First-principles data

| Crystal | Space group | Theory | Energy of formation [eV per atom] |
|---|---|---|---|
| VSn2 | No. 70 | MACE-MPA-0 (machine-learned potential) | -0.1 |
| ordered GaSe0.5S0.5 | No. 160 | PBEsol+D3 | -0.7 |